Q: What does transition-state theory on rev-vdW-DF2//r²SCAN+rVV10 give for the reaction Ru(tmm)(CO)3 → C7H5O3Ru* + H* (by C-H scission; Ru(tmm)(CO)3 = tricarbonyl(trimethylenemethane)ruthenium) on bare W(110) (1.13 nm² cell, gas at 10 Pa) (remark: this method missed its lab check on sticking probabilities)?
A: The base-10 logarithm of the reverse rate coefficient in s⁻¹ at 250 °C is 4.4 and the log10 of the reaction probability at 250 °C is 0.0.